Calculated properties

Within r²SCAN+rVV10, K3La2ScS6 (space group C2/m) is found to have a m*_DOS (electrons) of 1.3 m₀, a CB effective density of states at 300 K of 3.9e+19 cm^-3, an energy difference between the first and second conduction bands of 0.21 eV, a hole effective mass of 1.3 m₀, a hole DOS mass mdh of 2.2 m₀ and an effective density of states in the valence band at 300 K of 8.5e+19 cm^-3. Na3YPu2S6 (space group C2/m) was studied in r2SCAN meta-GGA, where its m*h,a equals 1.2 m₀, its hole effective mass along the b axis equals 3.1 m₀ and its effective mass of holes along c* equals 15 m₀.